DFT results

cubic GaN doped with magnesium to a concentration of 10^15.2 cm⁻³ and annealed at 800 °C after growth at 850 °C, anion share 1 and a hydrogen pressure of 10^−2 bar by HSE (33% exact exchange) (remark: hydrogen from H2 or its compound with the anion, whichever gives it the lower chemical potential) => acceptor depth 0.351 eV
CuScO2, doped with 10^17.45 cm⁻³ Mg, grown at 490 °C with anion share 0.42 and copper share 0 and 10^−0.5 bar of hydrogen, annealed at 490 °C by VASP (PBEsol) (remark: hydrogen from H2 or its compound with the anion, whichever gives it the lower chemical potential) => acceptor depth 0.256 eV
crystal of AlN grown at anion share 1 and a temperature of 1250 °C, with magnesium doping of 10^16 per cm³ by VASP (PBEsol) => acceptor depth 0.253 eV
Be-doped (10^16.6 cm⁻³) GaP alloyed with 30% GaAs and grown at 750 °C with an anion share of 0.4 by HSE (33% exact exchange) with charged-cell correction => acceptor depth 0.0336 eV